{"formula": "vacuum-separated Hf0.5Zr0.5O2 (111) slab containing 3 cation planes and constructed from the non-centrosymmetric orthorhombic structure (space group Pca2_1)", "case": "c-axis polarization, alternating hafnium and zirconium planes, uptake of 4 H2O per face, negative face gaining 1 H⁺ from the positive face, both per 45 Å² cell", "xc": "r2SCAN+rVV10", "remark": "not checked against measurements; some molecules are loosely bound and turn easily; sensitive to the arrangement of H; the k-mesh can miss a band edge", "electron affinity E_vac − EC (bulk EC, surface with positive bound polarization charge) [eV]": 1.68, "Eea relative to the bulk conduction-band edge (negatively polarised face) [eV]": 0.83}
{"formula": "freestanding ZrO2 membrane with (001) faces and 8 cation layers, derived from the monoclinic P21/c polymorph", "case": "2 O replaced by 2 F apiece on each surface per 27 Å² cell", "xc": "one-shot HSE06 on r2SCAN+rVV10 orbitals and geometries", "remark": "not checked against measurements; the k-mesh can miss a band edge", "bulk-referenced electron affinity (average of the two surfaces) [eV]": 4.76}